With r²SCAN+rVV10, we obtain for the band of the rock of SiH3 bonded to O (2 modes per cell) at the reacting site before the step O-H* + O-SiH3* → (O)2SiH2* + H2 (earlier: SiH3(NiPr2) binds at O-H and loses NiPr2 as HNiPr2) on a-InGaZnO$_{4}$ (6.9 OH/nm²) (1.2 nm² cell) (remark: such values missed their lab check in r2SCAN+rVV10; one small patch, and a learned potential made the glass) a minimum harmonic wavenumber among the band's modes of 720 cm^-1, a highest harmonic frequency in the band of 742 cm^-1, a harmonic vibrational frequency for an electric field normal to the surface of 736 cm^-1 and a ν̃_harm for in-plane polarised light of 728 cm^-1.